Simulation summary

1. MgCd3Hg2S6 in P3m1, uniaxial [11-20] strain of +0.8%: HSE06 a-axis lattice constant 4.152 angstrom, c-axis length 20.18 angstrom, crystal density 5.234 g cm⁻³, ⟨d_NN⟩ 2.528 angstrom, smallest first-neighbour distance of magnesium 2.456 angstrom, maximum first-shell Mg–neighbour separation r_max 2.502 angstrom
2. Si3C in P-3m1, +3% uniaxial strain along [11-20]: r²SCAN a-axis lattice constant 3.409 angstrom, c-axis length 11.69 angstrom, crystal density 2.668 g cm⁻³, ⟨d_NN⟩ 2.023 angstrom, smallest first-neighbour distance of carbon 1.915 angstrom, maximum first-shell C–neighbour separation r_max 2.078 angstrom
3. W3MoSi8 in P4/mmm: r²SCAN a-axis lattice constant 3.210 angstrom, c-axis length 15.61 angstrom, crystal density 9.004 g cm⁻³, ⟨d_NN⟩ 2.586 angstrom
4. SnGe7C2 in I-4m2: r²SCAN a-axis lattice constant 3.725 angstrom, c-axis length 27.57 angstrom, crystal density 5.652 g cm⁻³, ⟨d_NN⟩ 2.255 angstrom, smallest first-neighbour distance of tin 2.598 angstrom, maximum first-shell Sn–neighbour separation r_max 2.598 angstrom